DFT results

[r²SCAN] Mg2Ga (space group R32): enthalpy of formation = -0.04 eV per atom; vs measured: Mg2Ga (P-62c): formation enthalpy -35.1 kJ/mol (referred to solid Mg and solid Ga)
[r²SCAN] CaPtAs (space group P-6m2), (11-20) surface, 8.4 Å film: mean distance to the closest neighbouring atom = 2.596 Å, separation of the film's two opposite outermost atomic planes = 6.908 Å, shortest interatomic distance = 2.375 Å
[LDA] In4GaAs3Sb2 (space group Cm), neutral As interstitial (As_i), 30-atom simulation cell, with respect to the elemental phases (remark: doubtful: it includes the strain energy of another functional's geometry): E_f = 2.19 eV
[SCAN+rVV10] Cd3Zn2Se2Te3 (space group Imm2), (100) facet, film thickness 8.7 Å: ionization energy = 5.47 eV
[r2SCAN+D3(BJ)] ZrSnS2Te2 (space group P-3m1), neutral Te on the Sn site (TeSn), periodic cell with 24 atoms: mean radial displacement of the defect's first coordination shell (positive outward) = 0.053 Å, maximum atomic displacement in the host lattice = 0.057 Å
[PBEsol] IrNi7GeSi7 (space group Pm), Zn at the Ni position (ZnNi) (site 7 of 7), 1 in every 14 substituted: electronic DOS in a window of about ±0.4 eV centered on the Fermi energy = 0.299 states/eV per atom
[PBEsol] RhAg7 (space group Fm-3m): enthalpy of formation = 0.09 eV per atom
[PBEsol+DMFT] HfNb4N5 (space group I4/m): largest local d moment surviving at long times in the paramagnet = 0.111 Bohr magnetons, largest equal-time local magnetic moment of any d shell = 1.588 Bohr magnetons, quasi-particle mass in units of the bare band mass = 1.095